Computed values

Within MACE-MPA-0 (machine-learned potential), Ag_La[0] (14-fold site) in Mg5La6Ag intermetallic (space group Cmmm) (36-atom supercell, referenced to the pure elements) is found to have an E_form of 0.60 eV.
Within LDA, In substituting for Cd (next to 2 S and 2 Se) in Cd5ZnS4Se2 (space group Pmm2) (1 in 20) is found to have a theoretical largest eigenvalue gap in the neighborhood of the Fermi level of 0.521 eV and a theoretical HOMO-LUMO gap of 0.000 eV.
Within HSE06, Cd5SeTe4 (space group Imm2) is found to have a ΔEf of -0.63 eV/atom.
the titanium manganese telluride Ti4MnTe4 (space group I4/m) was studied in MACE-MPA-0 (machine-learned potential), where its c44 equals 40.45 GPa, its maximum zone-centre phonon frequency ω_max of the modelled cell equals 184.1 cm-1, its excess enthalpy over a mechanical mixture of I4/m Ti5Te4 and I4/m Mn5Te4 equals -33.09 meV per atom and its ν (Hill average) equals 0.334.
Ta_Mo in a sheet of molybdenum telluride MoTe2 (site fraction 1/12) was studied in MGGAC, where its theoretical largest eigenvalue gap in the neighborhood of the Fermi level equals 1.046 eV and its theoretical HOMO-LUMO gap equals 0.000 eV.
Within r2SCAN, the (010) orthorhombic CoSe2 surface (11.4 Å thick film) is found to have a density of states within about 0.2 eV of the Fermi energy of 0.384 states/eV per atom.
The (110) surface of ZrNbRu2 (space group Fm-3m) (4.5 Å film) was studied in r2SCAN, where its γ_surf equals 1.91 J/m².
the (110) CuBiSF2 surface (space group Cmcm) (3.7 Å thick film) was studied in HSE06, where its ionization energy equals 6.50 eV.
Within r2SCAN, the (100) surface of CaCuSn intermetallic (space group P4/nmm) (8.9 Å thick film) is found to have an average nearest-neighbor distance ⟨dNN⟩ of 2.722 Å, a slab thickness d between the centres of the outermost atoms of 7.108 Å and a minimum distance between any two atoms of 2.566 Å.
InGaSSe2 (space group R3m) was studied in vdW-DF2, where its bulk modulus K equals 27 GPa.
The (100) surface of HfRuPdGa (space group I-4m2) (4.2 Å film) was studied in HSE06, where its work function equals 4.06 eV.
Within MACE-MPA-0 (machine-learned potential), Hg2Mg3STe3Se (space group Pm) is found to have a Hill shear modulus of 14.22 GPa, a Young's modulus E in the Hill approximation of 37.69 GPa, a maximum zone-centre phonon frequency ω_max of the modelled cell of 327.7 cm-1, an excess enthalpy over a mechanical mixture of R3m Hg2Mg3SSe4 and R3m Hg2Mg3STe4 of -2.132 meV per atom, a ν (Hill average) of 0.325 and an aggregate compressional wave velocity VP of 3.314 km/s.